Compound  Symmetry  Case  Functional  Remark  Isotropic ¹⁸³W hyperfine coupling a [MHz]
carbon  Fd-3m, cubic  W substitutional (W_C), charge +1, spin 1/2, about D2d symmetry, nucleus: W with 12 C at 1.86 to 2.60 Å, part of the defect and with the most spin  HSE06 hybrid DFT  transition-metal guests' couplings missed their lab check; much of the isotropic part may be the PAW potential's error; the PAW potential made test molecules' isotropic parts too large; the orbital term is left out, and may be large; the isotropic part lacks core polarization; in a test radical the isotropic part was over 25% off the all-electron value  -80.6
indium gallium zinc oxide  P2/m, monoclinic  Li-W pair (Li_Zn–W_In), Ga and Zn ordered in rows, charge 0, spin 1, on the In site with 6 O at a mean 2.19 Å, about C1 symmetry, nucleus: W with 6 O at 1.98 to 2.13 Å, part of the defect and with the most spin  HSE06 hybrid DFT  transition-metal guests' couplings missed their lab check; sensitive to the k-mesh; much of the isotropic part may be the PAW potential's error; the PAW potential made test molecules' isotropic parts too large; rough, as it's sensitive to the k-mesh; the orbital term is left out, and may be large; the isotropic part lacks core polarization; in a test radical the isotropic part was over 25% off the all-electron value  -106
ordered Hf0.5Zr0.5O2  Pc, monoclinic  W-vacancy pair (W_Hf–V_Hf), polar orthorhombic phase, Hf and Zr in alternate (001) planes, charge -1, spin 1/2, about C1 symmetry, nucleus: W with 7 O at 1.74 to 2.30 Å, part of the defect, 3.67 Å from the atom with the most spin  DD-PBE0 on HSE06 geometries  transition-metal guests' couplings missed their lab check; this charge is never the stable one; the PAW potential made test molecules' isotropic parts too large; the isotropic part lacks core polarization  0.07